DFT results

Compound  Symmetry  Functional  Remark  Result  observed
CuBr (copper monobromide)  #87  HSE06  -  calculated band gap E_g 1.68 eV  CuBr (F-43m): band gap = 3.0 eV (approximate)
TaAgTl2S4  #8  r²SCAN+rVV10  -  heat of formation -0.71 eV/atom  -
CuSe6Cl2  P-1  r²SCAN+rVV10  -  heat of formation -0.24 eV/atom  -
TcMg2O4  #44  GGA-PBE  -  largest atomic magnetic moment 1.00 μB; saturation magnetization 0.00 T; magnetic energy difference ΔE = E_other − E_FM (lowest-energy other order) -339 meV per magnetic atom  -
V2TiCl6  #163  r²SCAN+U+rVV10  the magnetic order is undecided  largest atomic magnetic moment 2.46 μB; saturation magnetization 0.00 T; magnetic energy difference ΔE = E_other − E_FM (lowest-energy other order) -15.7 meV per magnetic atom  -
TaHf2LuO8  #1  r²SCAN  -  optical dielectric constant calculated with r2SCAN 4.62  -
Ba2Zn15Al2  R-3m  r²SCAN  -  total magnetic moment per atom 0.00 Bohr magnetons per atom  -
CuPtSc  #51  r²SCAN  -  total magnetic moment per atom 0.00 Bohr magnetons per atom  -